Calculated properties

[HSE06] MgCdHg2S4 (space group Pm): electron effective mass = 0.16 mₑ
[r2SCAN] Ni2ZrTiO6 (space group R3) (remark: doubtful): electron effective mass = 2.18 mₑ
[AM05] Sr2SF2 (space group P-3m1): electron effective mass = 0.47 mₑ
[r2SCAN] RbBe4As3 (space group P4/mmm): electron effective mass = 0.38 mₑ
[r2SCAN] Zr2N2O (space group I4/mmm) (remark: doubtful): electron effective mass = 0.37 mₑ
[r2SCAN+D3(BJ)] SrS2O6 (space group R3): electron effective mass = 0.92 mₑ
[HSE06] BAlPSb (space group R3m): electron effective mass = 0.31 mₑ
[r2SCAN+rVV10] CdSn2I4Br2 (space group C2/m): electron effective mass = 0.44 mₑ
[PBEsol] ordered Cs0.75K0.25Au (space group Pm-3m): electron effective mass = 0.35 mₑ
[SOGGA] ordered In0.2Ga0.8P (space group R3m) (remark: doubtful): electron effective mass = 0.19 mₑ
[HSE06] MnZnSe2 (space group P-4m2) (remark: not the ground state): electron effective mass = 0.20 mₑ
[SCAN] CaBi2HfO6 (space group R3): electron effective mass = 0.79 mₑ
[r2SCAN] KBa2BiO (space group P4/mmm): electron effective mass = 0.15 mₑ
[r2SCAN+rVV10] SrAl2O4 (space group Fd-3m): electron effective mass = 0.35 mₑ
[r2SCAN+D3(BJ)-ATM] Sc2In2Y3N7 (space group R3m): electron effective mass = 0.47 mₑ
[r2SCAN] Sn3Pb5O12 (space group P1): electron effective mass = 2.08 mₑ
[PBEsol] B5P2AsSb2 (space group C2) (remark: doubtful): electron effective mass = 0.29 mₑ
[LDA] MgTlBiCl6 (space group P312) (remark: doubtful): electron effective mass = 0.81 mₑ
[TM] Rb2NaNbO4 (space group I-42m): electron effective mass = 0.63 mₑ
[vdW-DF3-opt2] Cd2YSbO6 (space group R3): electron effective mass = 0.28 mₑ
[r2SCAN] In2SiGeO6 (space group P31m): electron effective mass = 0.30 mₑ
[TASK] Li2AlO2F (space group P-3m1): electron effective mass = 0.60 mₑ
[PBEsol] Cs2I2S5O (space group Cm): electron effective mass = 0.22 mₑ
[rVV10] Al4Si4Te3S (space group Pm): electron effective mass = 0.50 mₑ